WO3 (space group R3) by r2SCAN+rVV10 => bulk modulus 51 GPa; vs experiment: WO3 (P21/c): bulk modulus 27 GPa
CoSi$_{2}$Th (space group Cmcm, #63) by r²SCAN => bulk modulus 148 GPa
Hf5Si3 (space group P63/mcm) by r²SCAN => bulk modulus 147 GPa
C$_{6}$CoCs$_{2}$LiN$_{6}$ (space group Fm-3m, #225), no spin by r2SCAN+rVV10 => bulk modulus 32 GPa
SrGa2 (space group P6/mmm) by r²SCAN => bulk modulus 47 GPa
VB2 (space group P63/mmc) by r²SCAN => bulk modulus 275 GPa; vs experiment: VB2 (P6/mmm): bulk modulus 322 GPa
Li$_{5}$Mo$_{3}$O$_{8}$ (space group R3m, #160) by r²SCAN => bulk modulus 145 GPa
Zr2NiC2 (space group I4/mmm) by r²SCAN => bulk modulus 196 GPa